We ran r2SCAN+rVV10 on non-crystalline As₃₁Ge₁₂Sb₉Se₄₈ (remark: a learned potential made the glass) and found that its mass density is 4.604 g/cm^3, its Young's modulus (Y) is 17.286 GPa, its CN_avg is 2.650, its avg. bond length is 2.473 Å and its energy of formation from the elements is -0.078 eV per atom.

We ran r2SCAN+rVV10 on non-crystalline Ga₀.₃₉Sn₀.₃₂In₀.₂₉O₁.₆₆ (remark: a learned potential made the glass) and found that its mass density is 6.23 g/cm^3.

When non-crystalline Mg₀.₄Al₀.₃₉Si₀.₂₁O₁.₄₀₅ is calculated with r2SCAN+rVV10 (remark: a learned potential made the glass), the mass density is 2.894 g/cm^3, the Young's modulus (Y) is 119.052 GPa, the average cation CN is 4.506, the avg. bond length is 1.863 Å and the energy of formation from the elements is -3.069 eV per atom.

When non-crystalline Si₀.₅₉Sr₀.₂₈Al₀.₁₃OxNy (N/(N+O) = 0.21) is calculated with a learned potential, the mass density is 3.190 g/cm^3, the number density n is 70.618 atoms/nm³ and the average cation coordination is 4.860.

We ran DFT-r2SCAN on a-Cu₀.₅Mo₀.₅ (remark: a learned potential made the glass; the alloy has partly unmixed; some cells are partly ordered) and found that its mass density is 9.50 g/cm^3.

When non-crystalline In₀.₅₂Ga₀.₄₈O₁.₅ is calculated with r2SCAN+rVV10 (remark: a learned potential made the glass), the mass density is 6.18 g/cm^3.

We ran a learned potential on a-SiO2-Ta2O5-Y2O3 (molar ratio 89.5:7.7:2.8) and found that its mass density is 2.994 g/cm^3, its number density n is 64.389 atoms/nm³ and its average cation coordination is 4.244.

When non-crystalline Ge₇Sb₆Se₇Te₈₀ is calculated with r2SCAN+rVV10 (remark: a learned potential made the glass), the mass density is 5.579 g/cm^3, the Young's modulus (Y) is 18.404 GPa, the CN_avg is 2.393, the avg. bond length is 2.776 Å and the energy of formation from the elements is 0.068 eV per atom.

We ran r2SCAN+rVV10 on non-crystalline In₀.₃₈Al₀.₂₃Si₀.₂Sn₀.₁₉O₁.₆₉₅ (remark: a learned potential made the glass) and found that its mass density is 5.245 g/cm^3, its Young's modulus (Y) is 107.624 GPa, its average cation CN is 5.164, its avg. bond length is 1.987 Å and its energy of formation from the elements is -2.326 eV per atom.

We ran r2SCAN+rVV10 on non-crystalline Al₀.₇Sr₀.₃O₁.₃₅ (remark: a learned potential made the glass) and found that its mass density is 3.541 g/cm^3, its Young's modulus (Y) is 100.417 GPa, its average cation CN is 5.051, its avg. bond length is 2.115 Å and its energy of formation from the elements is -3.261 eV per atom.

When a-Fe₈₃P₁₇ is calculated with DFT-r2SCAN (remark: a learned potential made the glass), the mass density is 7.198 g/cm^3, the CN_avg is 12.439, the avg. bond length is 2.573 Å and the energy of formation from the elements is -0.074 eV per atom.

When amorphous Si63Y37 oxide is calculated with r2SCAN+rVV10 (remark: a learned potential made the glass), the mass density is 3.448 g/cm^3, the Young's modulus (Y) is 77.860 GPa, the average cation CN is 4.907, the avg. bond length is 1.962 Å and the energy of formation from the elements is -3.289 eV per atom.